Calculated properties

Crystal & Space group & Case & Theory & Remark & Result \\
\hline
tetragonal NbPt$_{2}$Co & P4/mmm, tetragonal & - & r2SCAN & - & elastic constant C$_{13}$ 197.3 GPa; elastic constant C$_{33}$ 409.6 GPa; elastic constant C$_{44}$ 145.5 GPa; VRH Poisson's ratio 0.291; isotropic aggregate V$_{P}$ 5.326 km/s; speed of sound (shear waves, polycrystal) 2.893 km/s \\
Fe6C3N2 & R-3m & on the lattice of Al6C3N2 & PBEsol & doubtful & elastic constant C$_{13}$ 46.57 GPa; elastic constant C$_{33}$ 139.6 GPa; elastic constant C$_{44}$ 50.33 GPa; largest local magnetic moment (spin contribution) 1.832 μB; VRH Poisson's ratio 0.226; isotropic aggregate V$_{P}$ 4.633 km/s \\
CdZrN2 & P3m1 & - & r2SCAN & - & elastic constant C$_{13}$ 93.48 GPa; elastic constant C$_{33}$ 332.2 GPa; elastic constant C$_{44}$ 25.48 GPa; VRH Poisson's ratio 0.346; isotropic aggregate V$_{P}$ 6.067 km/s; speed of sound (shear waves, polycrystal) 2.947 km/s \\
tetragonal TiLi & P4/nmm, tetragonal & - & PBEsol & - & elastic constant C$_{13}$ 24.68 GPa; elastic constant C$_{33}$ 34.12 GPa; elastic constant C$_{44}$ 13.97 GPa; VRH Poisson's ratio 0.299; isotropic aggregate V$_{P}$ 4.745 km/s; speed of sound (shear waves, polycrystal) 2.542 km/s \\